DFT results

Within r2SCAN + a Boltzmann size-effect model, CaCu5-type LaCu5 [P6/mmm] (averaged over orientations, single crystal with fully diffuse surfaces) (remark: not checked against measurements; its bulk resistivity comes from a calculation that missed its lab check; the phonons aren't converged) is found to have a film resistivity ρ at t = 5 nm, T = 295 K of 39.6 μΩ-cm, a film resistivity ρ at t = 10 nm, T = 295 K of 33.3 μΩ-cm, a film resistivity ρ at t = 20 nm, T = 295 K of 30.1 μΩ-cm and a film resistivity ρ at t = 50 nm, T = 295 K of 28.4 μΩ-cm. the aqueous cleavage of the Si-Ge bond of SiH3-GeH3 (a cluster model of SiGe) by HF (3 further explicit waters, etchant at 1 mol/L, associative path) was studied in ωB97M-V/C-PCM//B3LYP-D4 (remark: this method missed its lab check; the change with temperature is unreliable; ωB97M-V's barriers for Ge and SiGe are far above those from measured etch rates), where its log10 k (Eyring, per bond, k in s⁻¹, 80 °C, 1 M etchant) equals -2.1. A Zn atom (neighbours O at 1.90, 1.94 and 2.00 Å; H at 1.69 Å; nearest metal Zn at 2.88 Å; 1.69 Å from the defect) at an O vacancy holding one H (charge +1; as H on metal; the missing O was bonded to 3 In and 1 Zn; nearest metals Zn at 1.9 Å, In at 2.2 Å, In at 2.6 Å, In at 2.7 Å and Zn at 2.7 Å) in indium zinc oxide (amorphous, 1 In per 1 Zn) was studied in r2SCAN ΔSCF (remark: not checked against measurements; a learned potential made the glass; without the cell's charged background, about 0.2 eV higher per unit of positive charge), where its ΔBE(Zn 2p) relative to the Zn mean in the defect-free film equals 0.30 eV. Within DFT-PBEsol, sphalerite-type Al0.67Sc0.33N with Ga occupying 16.7% of the cation sublattice (stress-free, Al24Sc16Ga8N48 SQS supercell, one configuration) is found to have an a-axis lattice constant of 4.553 angstrom.